Simulation summary

When the reaction La-O-H* + SiCl4 → La-O-SiCl3* + HCl (next cycle's ligand exchange; following O-H* + LaCp3 → O-La(C5H5)2* + CpH and then O-La(C5H5)2* + H2O → O-La(C5H5)(OH)* + CpH and then O-La(C5H5)(OH)* + H2O → O-La(OH)2* + CpH; the grafted La is bonded to two O and two OH of the surface) on α-cristobalite SiO2(101) at a hydroxyl coverage of 4.9 nm⁻² (one OH per silanol Si) (calculated in a cell of 1.63 square nanometers) is calculated with transition-state theory on r2SCAN+rVV10 (remark: this method missed its lab check on barriers; a lower path may exist; the starting surface has a lower form), the log10 of the rate constant of crossing the barrier in s⁻¹ (from an intermediate, 100 °C) is 6.3, the log10 of the rate constant of crossing the barrier in s⁻¹ (from an intermediate, 200 °C) is 7.7, the log10 of the rate constant of crossing the barrier in s⁻¹ (from an intermediate, 300 °C) is 8.6 and the log10 of the rate constant of crossing the barrier in s⁻¹ (from an intermediate, 400 °C) is 9.2.